DFT results

When the first intermediate in the aqueous cleavage of the Si-O bond of Si(OSiH3)F2-OSiH3 (a cluster model of SiO2) by water (helped by HF) (3 further explicit waters, etchant at 1 mol/L, associative path; at this point: adduct) is calculated with ωB97M-V/SMD//B3LYP-D4, the Si(central)–O(leaving) Wiberg index is 0.71, the IAO charge on the central Si atom is 1.98 e and the leaving-oxygen IAO charge is -1.02 e.